Simulation summary

According to HSE06 hybrid DFT, a (110) slab of tantalum selenide (TaSe₄) (P4/mcc) (16.7 Å thick film) (remark: doubtful) has a WF of 4.0 eV.
According to SCAN, the Li_Ge defect (3-fold site) in a sheet of ordered GeSe₀.₅Te₀.₅ (doped with 25% lithium) (remark: doubtful) has a WF of 4.6 eV.
According to r2SCAN meta-GGA, the (10-10) surface of IrAl6Si2 (P-62m) (11.5 Å film) has a WF of 3.7 eV.
According to DFT (PBEsol), a (010) slab of Sr-Zn-Ga compound Sr₂ZnGa₂ (C2/m) (7.1 Å thick film) has a WF of 3.3 eV.